r2SCAN+rVV10 run on α-quartz SiO2(10-10) surface with 7.6 vicinal silanols/nm², band of the antisymmetric deformation of CH3 bonded to Si (6 modes per cell) at the reacting site after the step O-H* + SiMe3(NMe2) → O-SiMe3* + HNMe2, 1.3 nm² surface cell (remark: such values missed their lab check in r2SCAN+rVV10; the product may have lower forms) finished: ω_harm (lowest mode of the band) = 1433 cm-1, ν̃_harm of the band's highest-wavenumber component = 1460 cm-1, harmonic vibrational wavenumber for light polarised along the surface normal = 1458 cm-1, harmonic IR band position for light polarized parallel to the surface = 1447 cm-1